rVV10 predicts that ScBr$_2$I (C2/m, no. 12) (at 2 GPa) has a volume of 30.2 Å³ per atom.

HSE06+D3(BJ) gives ordered Hf$_3$Te$_{0.5}$Se$_{1.5}$ (Amm2, no. 38) a calculated band gap of 0.00 eV.